Simulation summary

[HSE06 on r2SCAN geometries] amorphous In-Ga-Zn oxide (In:Ga:Zn = 2:3:1), O atom (bonded to 2 In and 1 Ga; 3.54 Å from the defect) at interstitial H (charge -1; as a hydroxyl; nearest metals Ga at 2.5 Å, Ga at 2.7 Å, In at 2.8 Å, In at 3.0 Å and Ga at 3.2 Å) (remark: such values missed their lab check; a learned potential made the glass; it may ionize in a larger cell; metals trap two of the electrons, and in HSE06 such forms are almost never as stable as charge +1): quadrupole coupling C_Q of ¹⁷O = 5.68 MHz
[LAK + Landauer transport] Ru(0001)/HfSi(010) junction between hcp Ru and FeB-type HfSi, lower crystal first, 12:2 ratio of surface cells, max. strain 1.7%, 1° between close-packed directions of adjacent crystals (remark: the same calculation in r2SCAN missed its lab check on sharp joins of pure metals; an idealized interface; may not be converged): specific resistance = 5.27 fΩ m², mean electron reflection probability (incident from the lower Ru) = 92.5 %, mean electron reflection probability (incident from the upper HfSi) = 44.0 %, Landauer conductance per area = 0.1294 ×10¹⁵ S/m²
[ωB97M-V/SMD//B3LYP-D4] first intermediate of In–As bond scission in InCl2(H2O)-AsH2 (InAs cluster model) by H3PO4 in water, 3 further explicit waters, etchant at 1 mol/L, a path on which the metal first binds the new group; at this point: with the bond whole and a new group other than water on the metal: In-As Wiberg bond order (bond to the leaving group) = 0.95, intrinsic atomic orbital charge on the central In = 1.02 e, intrinsic atomic orbital charge on the leaving As = -0.12 e
[r2SCAN-D4//ωB97X-D3(BJ)] gaseous Hf(NMe2)(OEt), name: (dimethylamido)(ethoxo)hafnium (remark: not checked against measurements; more diffuse functions might bind the anion more): adiabatic electron affinity = 0.37 eV, anion vertical detachment energy = 0.57 eV
[HSE06 ΔSCF on r2SCAN+rVV10 geometries] clean AlN(10-10) surface, surface Al atom (bonded to 3 N, and to O of the adsorbate; 0.1 Å above the adsorbate-free surface's top heavy atom) beside reacted MoO2Cl2 (split into ClMoO2 (on Al and N) and Cl (on Al)), surface coverage 1.08 nm⁻² (remark: its lab check passed, but had no case like this; its calibration, in a metal, may not carry over; other products may be lower): core-level Al 2p3/2 binding energy (from the vacuum level of the adsorbate-free surface, calibrated to one measured line) = 78.23 eV
[DFT-r2SCAN] one N atom replacing one O atom in amorphous In-Zn oxide (In:Zn atomic ratio 5:1), charge -1, as a nitride ion, with N bonded to In at 2.08 Å, In at 2.14 Å, In at 2.31 Å, In at 2.33 Å (remark: a learned potential made the glass; in a larger cell the conduction band may take its electrons): highest harmonic wavenumber of the defect's atoms, with the host held = 671 cm-1, Bader charge of that N = -1.55 e
[r2SCAN+rVV10] SrZrO3 with the perovskite structure, Pnma, fully optimized at zero pressure (remark: not checked against measurements): mean bond length of Sr = 2.671 Å, shortest bond of Sr = 2.510 Å, effective coordination number of Sr = 7.8, largest displacement of Sr from its ideal site = 0.18 Å, mean bond length of Zr = 2.097 Å, shortest bond of Zr = 2.096 Å
[DFT-r2SCAN] SiC [P63mc], recoiling Si atom, 4H polytype, on one of the polytype's inequivalent sites, bonded to 4 C, 192-atom cell at 0 K, kicked along [0.71 0.07 -0.78 1], 22° from pointing at a bonded neighbour, on a line that passes 0.7 Å from the C atom 1.8 Å ahead, one trajectory after a recoil of 67.5 eV (remark: not checked against measurements): potential energy over the perfect crystal's (at the trajectory's highest frame) = 51.54 eV
[PBEsol on r2SCAN+rVV10 geometries] rutile TiO2 with 2 N for O and 1 O vacancy in 16 formula units, lowest arrangement found, stress-free, space group Cm, the ideal rutile cell's axes a ≤ b (remark: not checked against measurements): mean Born effective charge of Ti along a = 5.82 e, mean Born effective charge of Ti along b = 5.82 e, mean Born effective charge of Ti along c = 7.17 e, mean Born effective charge of O along a = -2.99 e, mean Born effective charge of O along b = -2.99 e, mean Born effective charge of O along c = -3.67 e
[r2SCAN+rVV10] α-cristobalite SiO2(101) with 4.9 single silanols per nm², band of the O-H stretch of OH bonded to Si (3 modes per cell) at the reacting site before the step O-H* + HfBr4 → O-HfBr3* + HBr, 1.6 nm² cell (remark: not checked against measurements): infrared intensity (per cell, field normal to the surface) = 13 km/mol
[r2SCAN + spin-orbit coupling] BaMgSi [P4/nmm], r2SCAN structure (remark: its Fermi surface is small, so slight doping could change this greatly): ballistic conductance per area (across the (001) plane) = 0.0342 ×10¹⁵ S/m², ballistic conductance per area (across the (100) plane) = 0.0558 ×10¹⁵ S/m², ballistic conductance per area (across the (110) plane) = 0.0528 ×10¹⁵ S/m², ballistic conductance per area (across the (101) plane) = 0.0503 ×10¹⁵ S/m², ballistic conductance per area (across the (111) plane) = 0.0511 ×10¹⁵ S/m²
[PBEsol on HSE06 geometries] monoclinic zirconia, oxygen–zirconium divacancy (V_O–V_Zr), charge -1, spin 1/2, on the O site with 3 Zr at a mean 2.09 Å, about C1 symmetry, nucleus: Zr with 7 O at 2.05 to 2.27 Å, 4.63 Å from the atom with the most spin (remark: this charge is never the stable one): quadrupole coupling eQVzz/h of ⁹¹Zr = -23.8 MHz, net spin on the atom (in its Voronoi cell) = 0.003 electrons
[PBE0-D3(BJ)//ωB97X-D3(BJ)] the gas-phase insertion ZnCl2 + SiCl2 → Zn(SiCl3)Cl: reaction enthalpy at 298 K = -156.6 kJ/mol
[r2SCAN+rVV10//rev-vdW-DF2] CH3C(CH)NC(CH3)NC(CH2)CH2* dissociation to CH3C(C)NC(CH3)NC(CH2)CH2* + H* at the (111) surface of copper (remark: not checked against measurements): reaction energy (each species adsorbed separately) = 0.91 eV
[HSE06-D3(BJ)//r2SCAN+rVV10] hydroxylated wurtzite ZnO(0001), with 5.6 bridging OH per nm², reaction O-H* + SiH2Cl2 → O-SiH2Cl* + HCl (first ligand exchange), 1.08 nm² cell (remark: not checked against measurements; a more strongly bound state lies off this path; the polar slab has an unscreened field): adsorption energy before reaction (negative if bound) = -1.74 eV
[rev-vdW-DF2] layer of adsorbed CO on silicon-terminated CoSi2 (111), 1.12 nm² surface supercell (remark: not checked against measurements; at best metastable in rev-vdW-DF2; a forced packing, past saturation): mean adsorption energy per adsorbate (negative if bound) (13.5 per nm²) = -0.57 eV